Simulation summary

formula	symmetry	system	theory	remark	result
hexagonal MoRuN₂	P6₃/mmc	-	GGA-PBEsol	-	volume 9.7 Å³ per atom
rhombohedral ordered Si₀.₁₂₅Ge₀.₈₇₅	R3m	neutral vacancy on the Ge sublattice (V_Ge) (site 2 of 3), under +1.6% of biaxial strain in the (111) plane, 32-atom cell	GGA-PBEsol	-	mean outward shift of the defect site's first shell of neighbours -0.189 Å; largest shift of a host atom 0.406 Å
cubic Ag(111)	Fm3̄m	21.5 Å film	GGA-PBEsol	doubtful: the differences between the cells may be largely numerical noise or rounding	density of states within about 0.2 eV of the Fermi level 0.294 states/eV per atom
MgZnI4	P2/m	sheet, 1 layer	PBEsol+D3(BJ)	-	hole mass (harmonic mean over directions) 0.503 m_e
rhombohedral WTi₃C₄(112̄0)	R3̄m	6.1 Å film	GGA-PBE	-	mean distance to the nearest neighbour 2.036 Å; distance between the film's outermost nuclei 4.677 Å; shortest distance between two atoms 2.000 Å
BN	-	Si-on-N substitution (Si_N) in a sheet, 1 in 16	r²SCAN	-	net spin moment of the cell 1 μB; largest spin moment on one atom 0.276 μB
InBi	F-43m	(110) surface, 19.4 Å film	PW91	-	work function 3.97 eV
Ta₂GaC	-	(101̄0)-oriented slab, about 8 Å thick (on the ordered crystal's own axes), with Li for the outermost Ga	GGA-PBE	-	work function 2.92 eV
CdHgS2	R3m	(11-20) surface, 8.3 Å film	HSE06@PBE	-	computed smallest direct gap 1.986 eV
tetragonal Ti₂AgCu	P4mm	-	PET-OMAD-S (machine-learned potential)	-	lowest optical phonon at the zone centre (negative if imaginary) 151.0 cm⁻¹
Ge2Si5	Imma	C substituting for Ge, 25% C	GGA-PBE	-	lattice constant a 3.812 Å; lattice constant b 26.66 Å; lattice constant c 5.378 Å; mean distance from the doped site to its 4 nearest neighbours 2.094 Å; change in volume per atom -8.315 %
InAlPSb	R3m	neutral Al vacancy, 28-atom cell, from the pure elements	r²SCAN	doubtful	formation energy 3.26 eV
C40 TaSi2	P6222	(0001) surface, 8.8 Å film	GGA-PBE	-	surface energy 2.35 J/m²
LiI	-	(001)-oriented slab, about 15 Å thick, with Ag for the outermost Li	GGA-PBE	-	electron affinity 4.03 eV
tetragonal GeSi₅(100)	I4̄m2	5.8 Å film, hydrogen-capped	WC	-	electron affinity 3.41 eV
strontianite (SrCO₃)	Pnma	-	HSE06	-	computed smallest direct gap 6.399 eV
tetragonal TiNbO₄(100)	I4̄m2	7.8 Å film	GGA-PBEsol	-	mean distance to the nearest neighbour 1.879 Å; distance between the film's outermost nuclei 6.211 Å; shortest distance between two atoms 1.782 Å
monoclinic Hf₂VS₆	C2/m	two-dimensional structure, 1 layer	PBE+D3(BJ)	-	work function 5.91 eV
monoclinic Bi₂Sb₄Se₆Te₃	C2/m	two-dimensional structure, 1 layer	PET-OMat-S+D3(BJ) (machine-learned potential)	-	formation energy -0.17 eV per atom
orthorhombic ZrHf₂Nb₂N₅	Imm2	-	GGA-PBE	-	lattice constant a 3.189 Å; lattice constant b 4.509 Å; lattice constant c 15.93 Å; density 10.21 g/cm³; mean distance to the nearest neighbour 2.233 Å; mean distance from Nb to its 6 nearest neighbours 2.250 Å
orthorhombic AlGa₂As₃	Cmc2₁	-	PET-MAD-S 1.6+D3(BJ) (machine-learned potential)	-	lowest optical phonon at the zone centre (negative if imaginary) 65.50 cm⁻¹
monoclinic Ti₅C₂N₃(100)	C2/m	6.7 Å film	GGA-PBEsol	doubtful: the k-mesh, or the interpolation on it, may be too coarse	density of states within about 0.2 eV of the Fermi level 0.307 states/eV per atom
orthorhombic ordered Sn₀.₅Ge₀.₅O₂(100)	Pmn2₁	7.7 Å film	GGA-PBE	-	electron affinity 6.26 eV
WMoO4	P-6m2	Hf substituting for W, 1 in 4	r2SCAN+rVV10	doubtful	net spin moment of the cell 0.116 μB; largest spin moment on one atom 0.018 μB